First-principles data

When one Cl atom on unsupported defective graphene (single C vacancy) is calculated with transition-state theory on r2SCAN+rVV10 (remark: not checked against measurements; the atom probably desorbs more easily than it passes; rough, by a factor of ten or more; no tunnelling), the log₁₀ of the rate in s⁻¹ of crossing the membrane's permeation barrier from the landing site (T = 25 °C) is -56.3, the log10 of the prefactor for crossing the barrier through the sheet in s⁻¹ (from where it lands, 25 °C) is 12.0, the log₁₀ of the rate in s⁻¹ of crossing the membrane's permeation barrier from the landing site (T = 400 °C) is -18.2 and the log10 of the prefactor for crossing the barrier through the sheet in s⁻¹ (from where it lands, 400 °C) is 12.1.

We ran transition-state theory on HSE06-D3(BJ) on r2SCAN+rVV10 geometries on an isolated Xe atom on a suspended pristine bilayer of hexagonal SiO2 (remark: not checked against measurements; rough, by a factor of ten or more; no tunnelling) and found that its log10 of the through-sheet barrier-crossing rate (s⁻¹ per pore, from the gas phase at 1 bar, 25 °C) is -46.4 and its log10 of the through-sheet barrier-crossing rate (s⁻¹ per pore, from the gas phase at 1 bar, 400 °C) is -17.5.

When one CO2 molecule on free-standing pristine hexagonal bilayer SiO2 is calculated with transition-state theory on HSE06-D3(BJ) on r2SCAN+rVV10 geometries (remark: not checked against measurements; rough, by a factor of ten or more; no tunnelling), the log10 of the through-sheet barrier-crossing rate (s⁻¹ per pore, from the gas phase at 1 bar, 25 °C) is -10.2 and the log10 of the through-sheet barrier-crossing rate (s⁻¹ per pore, from the gas phase at 1 bar, 400 °C) is -2.0.

When one H2 molecule on free-standing graphene with a 21.8° tilt boundary of pentagons and heptagons is calculated with transition-state theory on rev-vdW-DF2 on r2SCAN+rVV10 geometries (remark: not checked against measurements; rough, by a factor of ten or more; no tunnelling), the log10 of the through-sheet barrier-crossing rate (s⁻¹ per pore, from the gas phase at 1 bar, 25 °C) is -123.2 and the log10 of the through-sheet barrier-crossing rate (s⁻¹ per pore, from the gas phase at 1 bar, 400 °C) is -51.2.

We ran transition-state theory on RPBE-D3(0) on r2SCAN+rVV10 geometries on one He atom on free-standing graphene with a divacancy whose 4 rim atoms are replaced by O (remark: not checked against measurements; rough, by a factor of ten or more; no tunnelling) and found that its log10 of the through-sheet barrier-crossing rate (s⁻¹ per pore, from the gas phase at 1 bar, 25 °C) is -20.2 and its log10 of the through-sheet barrier-crossing rate (s⁻¹ per pore, from the gas phase at 1 bar, 400 °C) is -5.3.

When a single krypton atom on a suspended graphene membrane with one six-membered ring removed and the 6 pore-rim atoms replaced by oxygen is calculated with transition-state theory on r2SCAN+rVV10 (remark: not checked against measurements; rough, by a factor of ten or more; no tunnelling), the log10 of the through-sheet barrier-crossing rate (s⁻¹ per pore, from the gas phase at 1 bar, 25 °C) is -5.9, the log10 A (through-sheet barrier-crossing prefactor A in s⁻¹ per opening, from gas at 1 bar, 25 °C) is 5.6, the log10 of the through-sheet barrier-crossing rate (s⁻¹ per pore, from the gas phase at 1 bar, 400 °C) is 0.7 and the log10 A (through-sheet barrier-crossing prefactor A in s⁻¹ per opening, from gas at 1 bar, 400 °C) is 5.7.

When one argon atom on free-standing single-layer hexagonal BN containing a single boron vacancy is calculated with transition-state theory on HSE06-D3(BJ) on r2SCAN+rVV10 geometries (remark: not checked against measurements; rough, by a factor of ten or more; no tunnelling), the log10 of the through-sheet barrier-crossing rate (s⁻¹ per pore, from the gas phase at 1 bar, 25 °C) is -87.1 and the log10 of the through-sheet barrier-crossing rate (s⁻¹ per pore, from the gas phase at 1 bar, 400 °C) is -35.4.

When an isolated P atom on suspended pristine monolayer h-BN is calculated with transition-state theory on HSE06-D3(BJ) on r2SCAN+rVV10 geometries (remark: not checked against measurements; bonds of the sheet break open; the guest pulls one of the sheet's atoms from its place; the atom probably desorbs more easily than it passes; assumes that the spin changes freely; rough, by a factor of ten or more; no tunnelling), the log₁₀ of the rate in s⁻¹ of crossing the membrane's permeation barrier from the landing site (T = 25 °C) is -90.9 and the log₁₀ of the rate in s⁻¹ of crossing the membrane's permeation barrier from the landing site (T = 400 °C) is -34.6.

When a single H2S molecule on a free-standing nanoporous h-BN monolayer (one N and its three nearest neighbours removed, 6 pore-edge atoms substituted by O) is calculated with transition-state theory on HSE06-D3(BJ) on r2SCAN+rVV10 geometries (remark: not checked against measurements; rough, by a factor of ten or more; no tunnelling), the log10 of the through-sheet barrier-crossing rate (s⁻¹ per pore, from the gas phase at 1 bar, 25 °C) is -36.4 and the log10 of the through-sheet barrier-crossing rate (s⁻¹ per pore, from the gas phase at 1 bar, 400 °C) is -13.8.

When one Xe atom on free-standing pristine graphene is calculated with transition-state theory on rev-vdW-DF2 on r2SCAN+rVV10 geometries (remark: not checked against measurements; bonds of the sheet break open; rough, by a factor of ten or more; no tunnelling), the log10 of the through-sheet barrier-crossing rate (s⁻¹ per pore, from the gas phase at 1 bar, 25 °C) is -318.2 and the log10 of the through-sheet barrier-crossing rate (s⁻¹ per pore, from the gas phase at 1 bar, 400 °C) is -137.9.

When one Ne atom on free-standing pristine monolayer 1H-WSe2 is calculated with transition-state theory on HSE06-D3(BJ) on r2SCAN+rVV10 geometries (remark: not checked against measurements; rough, by a factor of ten or more; no tunnelling), the log10 of the through-sheet barrier-crossing rate (s⁻¹ per pore, from the gas phase at 1 bar, 25 °C) is -128.9 and the log10 of the through-sheet barrier-crossing rate (s⁻¹ per pore, from the gas phase at 1 bar, 400 °C) is -53.8.

We ran transition-state theory on rev-vdW-DF2 on r2SCAN+rVV10 geometries on one bromine atom on free-standing single-layer hexagonal BN containing a single boron vacancy (remark: not checked against measurements; the atom probably desorbs more easily than it passes; rough, by a factor of ten or more; no tunnelling) and found that its log₁₀ of the rate in s⁻¹ of crossing the membrane's permeation barrier from the landing site (T = 25 °C) is -21.9 and its log₁₀ of the rate in s⁻¹ of crossing the membrane's permeation barrier from the landing site (T = 400 °C) is -3.0.